crystal & symmetry & method & formation energy [eV/atom] \\
\hline
Tl$_2$Sr$_2$SnS$_4$ & P$\bar{3}$m1 & r2SCAN+rVV10 & -1.32 \\
MgTiMo$_2$O$_6$ & Imm2 & DFT-HSE06 & -2.17 \\
LaPtAl & P213 & DFT-r2SCAN & -1.10 \\
BaGa$_2$Ge$_2$ & P$\bar{3}$m1 & DFT-r2SCAN & -0.40 \\
Gd$_2$Hf$_5$B$_{10}$C$_3$ & Cmmm & DFT-r2SCAN & -0.80 \\
CeGeO$_4$ & I4$_1$/a & r2SCAN+U & -2.82 \\
TlNbO$_3$ & C2/m & DFT-r2SCAN & -2.33 \\
Sr$_2$CoSbO$_6$ & C2/m & DFT-PBE & -1.90 \\
Re$_2$Be$_3$B & P6$_3$/mmc & DFT-PBE & -0.21 \\
K$_2$CaMgP$_2$ & Ibam & r2SCAN+rVV10 & -0.88 \\
Pb(BF$_4$)F & P4/nmm & DFT-r2SCAN & -2.83 \\
Pb2Ni2F15 & P1 & DFT-r2SCAN & -1.82 \\